Calculated properties

## tetragonal Mn<sub>2</sub>GeS<sub>4</sub> [I-42m, tetragonal]
SevenNet-l3i5 (machine-learned potential) results
remark: doubtful: it relaxed to a cell whose proportions differ from the given one's by over 8%
compression modulus: 41 GPa

## rhombohedral Na<sub>4</sub>BaBi<sub>2</sub> [R-3m, rhombohedral]
PET-MAD-S 1.6 (machine-learned potential) results
compression modulus: 20 GPa

## orthorhombic LaZrNi<sub>2</sub> [Amm2, orthorhombic]
DFT-PBEsol results
minimum optical phonon frequency ω<sub>min</sub> at the Γ point (imaginary modes negative): 86.44 cm^-1

## orthorhombic HfMo<sub>3</sub>Zr<sub>2</sub>C<sub>2</sub>N<sub>4</sub> [Amm2, orthorhombic]
DFT-r2SCAN results
cell volume per atom: 11 Å³ per atom